ZrPd2NiSi4 (Pm) (+2.25% biaxial strain in the (100) plane, other dimensions held) was studied in DFT-r2SCAN, where its average nearest-neighbor distance equals 2.388 Å, its distance from zirconium to the closest atom in its first coordination shell equals 2.691 Å and its distance from Zr to its farthest first-shell neighbor equals 3.287 Å.
Within PET-MAD-S 1.6 (machine-learned potential), GaNb<sub>4</sub>C<sub>3</sub> (P6<sub>3</sub>/mmc) is found to have a C<sub>44</sub> of 133.0 GPa, a ν<sub>VRH</sub> of 0.264, a longitudinal sound velocity v<sub>l</sub> (polycrystalline) of 6.742 km/s, a v<sub>t</sub> (polycrystal) of 3.818 km/s and a Debye temperature Θ<sub>D</sub> from the average sound velocity of 537.7 K.
C6H7NO3 (P21/m) was studied in HSE06+D3(BJ) (remark: doubtful), where its hole effective mass (harmonic mean over directions) equals 2.425 m0.
Within DFT-r2SCAN, In4Ga3P5Sb2 (R3m) is found to have an E<sub>form</sub> of -0.04 eV per atom.
ZrFeRhIn (F-43m) was studied in DFT-PBEsol, where its V/N equals 15.7 A^3/atom.
Within MACE-MPA-0 (machine-learned potential), Ti<sub>4</sub>CaSrO<sub>8</sub> (Amm2) is found to have a V/N of 11.3 A^3/atom.
Within DFT-r2SCAN, Ag<sub>2</sub>ClI (P3m1) (+1.5% [11-20] uniaxial strain) is found to have a V/N of 31.0 A^3/atom.
Sn<sub>6</sub>NiCo (R-3) was studied in rev-vdW-DF2, where its density of states within about 0.2 eV of the Fermi energy equals 0.609 states/eV per atom.
Ta4Rh (I4/m) (+1.5% biaxial strain in the (001) plane) was studied in BEEF-vdW, where its density of states within about 0.2 eV of the Fermi energy equals 0.771 states/eV per atom.
Within SevenNet-0 (machine-learned potential), TlMgO<sub>6</sub>Br (P312) is found to have a Voigt–Reuss–Hill shear modulus of 29.83 GPa, a Hill-averaged Young's modulus of 81.88 GPa, a C<sub>11</sub> of 182.5 GPa, a C<sub>12</sub> of 103.5 GPa, a C<sub>13</sub> of 65.81 GPa and a C<sub>33</sub> of 145.2 GPa.
Within r2SCANh, SrBaPCl (R3m) is found to have a calculated energy band gap of 2.14 eV.
Within DFT-r2SCAN, AlIr<sub>2</sub>Sc (Fm-3m) is found to have a V/N of 15.0 A^3/atom.
Within HSEsol, NiOF<sub>3</sub> (C2/m) (-2.4% [010] uniaxial strain) (remark: doubtful: the run may have ended in a false, metastable or unconverged electronic or spin state) is found to have a magnetization M of 0.40 μB/atom.
Al<sub>2</sub>NiCoIr<sub>2</sub>Hf<sub>2</sub> (P-4m2) (-1% [100] uniaxial strain) was studied in DFT-r2SCAN, where its magnetization M equals 0.15 μB/atom.
Within BEEF-vdW, C<sub>4</sub>H<sub>4</sub>N<sub>8</sub> (P2<sub>1</sub>/c) (pressure: 0.5 GPa) is found to have an effective mass of electrons of 1.87 m0.
Within optB88-vdW, SnZn<sub>8</sub> (I4/mmm) is found to have a density of states within about 0.2 eV of the Fermi energy of 0.285 states/eV per atom.